First-principles data

When a Co atom (bonded to 5 C; one of 2 alike) of intact adsorbed dicobalt hexacarbonyl tert-butylacetylene on uncovered (111) face of rhodium (surface coverage 1.01 nm⁻²) is calculated with RPBE ΔSCF on r2SCAN+rVV10 geometries (remark: its lab check passed, but had no case like this; its calibration, in a metal, may not carry over; at best metastable, as a reacted form is lower; less sure for a transition metal in a compound), the binding energy of the Co 2p3/2 photoemission line (zero at the Fermi level, calibrated using one measured line) is 779.56 eV.
We ran HSE06-D3(BJ)//r2SCAN+rVV10 on the etch step (*Si)Ge(OH)3 + H2O(g) → *SiH + Ge(OH)4(g) (H2O breaking the last Ge-Si back bond; once the site has reacted with 2 H2O) on H-terminated Si0.5Ge0.5(100)-(2×1) with one H per dimer atom (at the germanium atom originally bound to oxygen at 1.78, 1.79 and 1.80 Å and to silicon at 2.39 Å, with the 2.39 Å bond being cleaved, 1.22 nm² slab model) (remark: r2SCAN+rVV10 missed its lab check on barriers; a higher saddle may lie on the way; one random arrangement of the alloy; the saddle covers only part of the step) and found that its activation energy from the adsorbed state is 1.92 eV and its transition-state energy minus the sum of the isolated reactant energies is 1.48 eV.
We ran r2SCAN meta-GGA on a substitutional antimony impurity at the silicon site in β-trisilicon tetranitride (space group P63/m, hexagonal) (net spin moment: 1 μB for charge -2, 0 μB for charge -3) (remark: it has rearranged away from the named sites) and found that its offset ΔQ of the potential energy curve minima for charge states -2 and -3 is 4.37 amu^½ Å and its largest atomic displacement between the -2 and -3 charge states is 0.73 Å.
When one Ta atom on free-standing monolayer 1H-WSe2 with one W vacancy is calculated with RPBE on r2SCAN+rVV10 geometries (remark: the same calculation in r2SCAN+rVV10 missed its lab check), the binding energy at the most stable site, relative to the free atom (positive = bound) is 13.11 eV and the energy change from an adatom on the pristine sheet to the most stable site is -11.92 eV.
When the reaction P-O + HF → P-F + H-O of one molecule with one P-O bond in phosphorus-doped oxide (PSG) with 1 P per 8 Si (Si32P4O74 cell) (at a representative 1.57 Å P–O bond, attacked P coordinated by 4 O, leaving O by 1 P and 1 Si, P–O–Si angle 132°) is calculated with r2SCAN+rVV10 (remark: the glass is a bond-switching model; other bonds change too; the highest of 2 saddles; the H passes by way of another atom; a higher saddle may lie on the way), the ΔE_ZPE at the TS (vs. free gas + empty glass) is 0.02 eV.
When a substitutional iridium impurity at the gallium site in alpha-gallium mononitride (net spin moment: 0 μB for charge +2, 1 μB for charge +1) is calculated with r2SCAN meta-GGA (remark: this method missed its lab check), the double donor level (2+/+) above E_v is 0.94 eV and the double donor level (2+/+) below E_c is 1.42 eV.
When the reaction O-H* + Hf(NMe2)4 → O-Hf(NMe2)3* + HNMe2 (Hf(NMe2)4 = tetrakis(dimethylamido)hafnium) at a full inhibitor layer of (dimethylamino)trimethylsilane (bound by SiMe3(NMe2) + H* → SiC3H9* + C2H7N; 3.0 per nm²), less one molecule per cell, on hydroxylated m-ZrO2(-111) with 4.5 bridging OH/nm² (A = 1.33 nm² per cell) is calculated with r2SCAN+rVV10, the Bader atomic charge of the O atom taking part in the reaction, at the transition state is -1.30 e, the Bader atomic charge of the H atom taking part in the reaction, at the transition state is 0.54 e, the Bader atomic charge of the Hf atom taking part in the reaction, at the transition state is 2.50 e and the Bader atomic charge of the N atom taking part in the reaction, at the transition state is -1.25 e.
When a substitutional carbon impurity at the oxygen site in wurtzite zinc monoxide (space group P63mc, hexagonal) (charge -1, Cs symmetry, local vibrational mode: the highest of 3, mainly a stretch of Zn-C) is calculated with r2SCAN meta-GGA (remark: its lab check passed, but had no case like this), the harmonic isotope shift ν(¹³C) − ν(¹²C) for substitution of the defect C atom is -20.0 cm⁻¹.
When the surface reaction Si2_ads → 2 Si_ads at the Al/Ir-terminated (110) surface of IrAl is calculated with r2SCAN+rVV10//rev-vdW-DF2 (remark: the same calculation in rev-vdW-DF2 missed its lab check; the saddle is mainly another motion than the bond's breaking), the barrier height from the adsorbed reactant to the transition state is 0.14 eV.
When the aqueous cleavage of the Si-Si bond of Si(SiH3)(CH3)(OH)-SiH3 (a cluster model of silicon with carbon) by F⁻ (3 additional explicit water molecules, 1 M etchant, associative mechanism) is calculated with DLPNO-CCSD(T)/CBS//B3LYP-D4 plus ωB97M-V/SMD solvation (remark: this method missed its lab check), the free energy of the pre-reaction complex with respect to the isolated reactants at 25 °C is 23.8 kJ mol⁻¹, the relative Gibbs energy of TS1 (Si-F formation, 25 °C, separated reactants taken as zero) is 61.9 kJ mol⁻¹, the ΔG of the first intermediate (adduct) vs. separated reactants at 25 °C is 56.5 kJ mol⁻¹, the G(TS2) − G(separated reactants) for the Si–Si bond-breaking step at 25 °C is 65.6 kJ mol⁻¹, the Gibbs free energy change at 25 °C from the separated reactants to the second intermediate, with the bond broken and a new group bonded to the central atom is 45.7 kJ mol⁻¹ and the free energy of the H-transfer transition state TS3 relative to the isolated reactants at 25 °C is 49.1 kJ mol⁻¹.
We ran DFT-LDA on wurtzite AlN alloyed with Li and Ta at 4.17% and 4.17% of the cation sites, respectively (unstressed, disorder represented by a single Al44Li2Ta2N48 quasirandom cell) (remark: the same calculation in r2SCAN+rVV10 missed its lab check) and found that its electronic dielectric constant in the basal plane is 4.68 and its ε_∞,∥ is 4.98.
We ran r2SCAN meta-GGA on an In atom (bonded to 6 O; 2.55 Å from the defect) at interstitial H (charge +1; as a hydroxyl; nearest metals In at 2.5 Å, In at 2.6 Å, Zn at 2.8 Å, In at 3.1 Å and Ga at 3.3 Å) in amorphous In-Ga-Zn-O (In:Ga:Zn = 10:1:1) (remark: such values missed their lab check, which had only other elements; a learned potential made the glass) and found that its ¹¹⁵In quadrupolar coupling constant C_Q is 129 MHz and its EFG tensor asymmetry is 0.68.